formula  space group  functional  net magnetic moment [μB per atom]
RbTlSe2  I-4m2  HSEsol  0.00